First-principles data

r²SCAN+rVV10 gives Ba₂ZnSe₃ [Pnma] a volume per atom of 29.6 Å³/atom.
DFT-r2SCAN gives TiGe2O6 [Cc] a K_0 of 16 GPa.
DFT-r2SCAN predicts that K₂Mo₃Te₄ [Pm-3m] has a shear modulus of 7 GPa and a modulus of elasticity of 19 GPa.
DFT (LDA) predicts that TaPd₂ [I4/mmm] has a K_0 of 249 GPa.
DFT (LDA) predicts that Ag₂Hg₂SiSe₃S₂ [P1] has a mass density of 6.70 g/cm3 and an E_compound − E_competing phases of 32 meV atom⁻¹.
HSE06+D3 predicts that CuInSi2P4 [I-42m] has a volume per atom of 18.9 Å³/atom.
DFT-r2SCAN gives Pt₃CuAl [Cmcm] a shear modulus of 75 GPa and a modulus of elasticity of 203 GPa.
r²SCANh gives MgNbO₃ [P-1] a ΔH_f of -2.88 eV atom⁻¹.
DFT-r2SCAN gives GeSi₇C₈ [P6₃mc] a ΔH_f of -0.21 eV atom⁻¹.
r²SCAN+rVV10 gives BiRu₂O₆ [P-31m] a volume per atom of 12.6 Å³/atom.
DFT-r2SCAN gives nickel beryllide [Cmcm] a K_0 of 190 GPa.
r²SCAN, against HSE06's band edges gives N replacing O in PdMo₂O₈ [Pnnm] an E_peak of the acceptor emission of 1.96 eV and a classical capture barrier of 2.27 eV.